Calculated properties

LDA+U predicts that the (0001) face of Mg3V2O8 (magnesium orthovanadate) (space group R-3m, #166) (t_film = 9.1 Å) (remark: doubtful: it includes the strain energy of another functional's geometry) has a surface energy of 1.78 J/m².

DFT-r2SCAN predicts that the ZrRh3Ge2 (10-10) surface (space group P6_3/mmc, #194) (t_film = 7.3 Å) has a mean distance to the nearest neighbour of 2.502 Å, a distance between the film's outermost nuclei of 6.005 Å and a shortest distance between two atoms of 2.386 Å.

r²SCAN+rVV10 predicts that a substitutional In impurity at the Mo site (In_Mo) (site 3 of 3) in ordered W0.25Mo0.75SeTe (space group Pmm2, #25) (substituted fraction x = 1/6) has a substitution energy of 3.61 eV.

r²SCAN+rVV10 gives the (110) surface of V5CoPt4 (space group P4/mmm) (5.6 Å film) a density of states within about 0.2 eV of the Fermi level of 1.066 states/eV per atom.

DFT-PBEsol predicts that a neutral Pt vacancy defect (Vac_Pt) (next to 1 Ge and 11 Pt) in Pt5Ge (space group C2/m, #12) (36 atoms per supercell) has a density of states within about 0.4 eV of the Fermi level of 0.793 states/eV per atom.

DFT-PBEsol gives a substitutional As impurity at the N site (As_N) in Zr2N (space group I4_1/amd, #141) (substituted fraction x = 1/10) a density of states within about 0.4 eV of the Fermi level of 0.491 states/eV per atom.

r²SCAN+D4+SOC predicts that Ag4Zn4Al3GaTe12 (space group P1) (remark: doubtful: it includes the strain energy of another functional's geometry) has an energy of mixing from AgZnGaTe3 and AgZnAlTe3 in the Cm structure of 0.175 meV/atom.

DFT-r2SCAN gives the Y4SiSe3 (100) surface (space group I4/mmm, #139) (t_film = 11.4 Å) a mean distance to the nearest neighbour of 2.809 Å, a distance between the film's outermost nuclei of 8.977 Å and a shortest distance between two atoms of 2.711 Å.